First-principles data

Formula  Case  Functional  Result
gaseous TiI  name: titanium monoiodide  ωB97X-D3(BJ)  titanium–iodine distance 2.602 angstrom
the transition state of the gas-phase protolysis TiI4 + H2O2 → Ti(OOH)I3 + HI  singlet path  ωB97X-D3(BJ)  length of the breaking Ti–I bond 3.69 angstrom; Ti-I Mayer bond order (breaking bond) 0.14; length of the breaking H–O bond 1.19 angstrom; H-O Mayer bond order (breaking bond) 0.47; interatomic distance R(Ti-O) of the incipient bond 2.00 angstrom; Mayer bond order of the incipient Ti···O bond 1.06